Within RPBE-D3//r2SCAN+rVV10, clean amorphous InGaZnO₄ with adsorbed XeF₂ (coverage 0.86 per nm², reacted: split into Xe (on Zn) and 2 × F (on Ga), 2 Xe-F bonds opened) (remark: not checked against measurements; one small patch, and a learned potential made the glass; other products may be lower) is found to have a reactive chemisorption energy, gas-phase reference (negative = exothermic) of -2.39 eV.
A Zn atom (neighbours O at 1.92, 2.00 and 2.12 Å; H at 1.63 Å; nearest metal Ga at 2.93 Å; 1.64 Å from the defect) at an O vacancy holding one H (charge -1; as H on metal; the missing O was bonded to 1 In, 1 Ga and 2 Zn; nearest metals Zn at 1.6 Å, In at 1.6 Å, Zn at 2.1 Å, Zn at 2.4 Å and Ga at 2.9 Å) in amorphous In-Ga-Zn oxide (In:Ga:Zn = 1:1:4) was studied in r2SCAN ΔSCF (remark: not checked against measurements; a learned potential made the glass; it may ionize in a larger cell; metals trap two of the electrons, and in HSE06 such forms are almost never as stable as charge +1; without the cell's charged background, about 0.2 eV higher per unit of positive charge), where its Zn 2p core-level binding energy shift relative to the Zn average in the defect-free film equals 0.61 eV.